Crystal & Space group & System & Method & Remark & Result \\
\hline
TiO₂ (anatase, (101) surface, no adsorbates) & - & ordered monolayer of the phosphonic acid C7H9O3P (R-PO(OH)2 → RPO3H* + H*, R = benzyl, H* on a surface anion), molecular coverage 5.17 nm⁻², 2 per periodic cell & rev-vdW-DF2 & this kind of calculation missed its lab check; such changes were mostly too negative; protons moved, so the layer isn't quite the equation's product & change in work function on coating (the step in the vacuum level, with no band bending) -1.24 eV \\
B-decorated (20-21)[1-210] symmetric tilt grain boundary in hcp Ru & - & boundary loaded with 1.39 solute atoms per nm² & DFT-PBEsol & the same calculation in r2SCAN missed its lab check & segregation energy from its most stable site in bulk Ru (negative if bound) (most stable site) -1.63 eV \\
monoclinic HfO₂ & - & S_O-Sc_Hf, minimum-energy configuration at every charge state & DD-r²SCAN & not checked against measurements & lowest principal value of the elastic dipole (positive if it expands the crystal) (charge +1, Fermi level at the valence band top) 2.9 eV; middle principal value of the elastic dipole (positive if it expands the crystal) (charge +1, Fermi level at the valence band top) 10.8 eV; highest principal value of the elastic dipole (positive if it expands the crystal) (charge +1, Fermi level at the valence band top) 15.5 eV \\
amorphous Ga2O3 & - & O atom (bonded to 3 Ga; 3.83 Å from the defect) at an O vacancy holding two H (charge +2; as one H on metal and a hydroxyl; the missing O was bonded to 3 Ga; nearest metals Ga at 1.8 Å, Ga at 1.9 Å, Ga at 2.3 Å, Ga at 3.0 Å and Ga at 3.7 Å) & HSE06 on r²SCAN geometries & such values missed their lab check; a learned potential made the glass & quadrupole coupling C_Q of ¹⁷O 5.89 MHz \\
clean silicon (100) surface with p(2×2) dimer buckling & - & band of the C-C stretch of CH3 bonded to C (mixed with the N-C stretch of CH2 bonded to C and N; the 3rd highest in wavenumber of 3 such; 2 modes per cell) at the reacting site after the step Hf(NEtMe)4 → Hf(NEtMe)3* + NEtMe*, supercell cross-section 1.2 nm² & r²SCAN+rVV10 & the product may have lower forms & mean length of the stretching bonds 1.522 Å; Cartesian force constant between the bond's two atoms (along the bond) 17.9 eV/Å²; share of the named motion in the band 30 % \\
low-cristobalite SiO₂(101) (single-silanol coverage: 4.9 nm⁻²) & - & band of the Si-O stretch of O bonded to Si and Zr (one mode per cell) at the reacting site after the step Zr-O-H* + Hf(NMe2)4 → Zr-O-Hf(NMe2)3* + HNMe2 (earlier: ZrCl4 binds at O-H and loses Cl as HCl, then H2O replaces the grafted group's Cl with OH, releasing HCl (three times)), supercell cross-section 1.6 nm² & rev-vdW-DF2 & such values missed their lab check in r2SCAN+rVV10; the product may have lower forms & harmonic wavenumber 1002 cm-1 \\
the reaction Al(CH3CH(CH2)CH3)3* → Al(CH3CH(CH2)CH3)2* + CH3CH(CH2)CH3* on Al/Ni-terminated NiAl(110) precovered with 1.2 iPr-dad per nm² & - & 1.64 nm² cell, iPr-dad: 1,4-diisopropyl-1,4-diazabutadiene & optB88-vdW//rev-vdW-DF2 & the same calculation in rev-vdW-DF2 missed its lab check on clean surfaces' barriers; any barrier to entering the layer is left out & energy of the transition state relative to the gas-phase reactant -0.90 eV \\
cubic Y₂O₃ & - & F_O-Zr_Y, net charge -2, at the Y lattice position having 6 O atoms 2.25 to 2.33 Å away & DFT-r2SCAN & the ground state's spin is unsure & Bader charge of O (one atom 3.3 Å from the defect's centre) -1.45 e; Bader charge of O (one atom 3.5 Å from the defect's centre) -1.45 e; Bader charge of O (one atom 3.6 Å from the defect's centre) -1.47 e; Bader charge of O (mean over 2 atoms 3.7 Å from the defect's centre) -1.46 e; Bader charge of Y (one atom 3.9 Å from the defect's centre) 2.23 e; Bader charge of Y (one atom 4.0 Å from the defect's centre) 2.19 e \\
germanium (111) surface, fully hydrogen-terminated with one H per top Ge atom, after adsorbing 1.6 H per nm² & - & reaction 1/2 H2(g) → H(surface), 1.25 nm^2 surface supercell & rev-vdW-DF2//r²SCAN+rVV10 & r2SCAN+rVV10 missed its lab check on metals; a rebuilt layer, which a real surface needn't reach & mean reaction energy (from zero up to this coverage) 0.39 eV \\
(0001)-oriented α-Al₂O₃ with a hydroxylated surface, 15.3 bridge-bonded OH per nm² & - & reaction OH* + aniline → NHPh* + H2O (surface group's replacement), periodic surface cell, 1.37 nm² & ωB97M-V//r²SCAN+rVV10 & not checked against measurements; a higher saddle may lie on the way; a lower path may exist; the path ends above the lowest product, and the step's own rise may be far lower; the product isn't quite the equation's & overall barrier (largest rise from any state to a later one, desorption included) 3.40 eV \\
CaF2 & Fm-3m & La on Ca's site, net spin 1 μB at charge 0 and 0 μB at charge -1, in a metastable form at charge -1 & DD-r²SCAN & a lower electronic state was found; such barriers missed their lab check, and real ones can be far lower & classical capture barrier from the configuration-coordinate curves (electron capture at charge 0) 0.08 eV; Marcus capture barrier (electron capture at charge 0) 0.08 eV \\
acetylacetonate detachment step Al(C5H7O2)Cl* → AlCl* + C5H7O2* on RuAl(110) (Al/Ru-terminated) & - & acac: acetylacetonate & r²SCAN+rVV10//rev-vdW-DF2 & the same calculation in rev-vdW-DF2 missed its lab check; DFT didn't follow the whole path; the slab's lower magnetic state isn't used & activation barrier from the adsorbed reactant 0.84 eV \\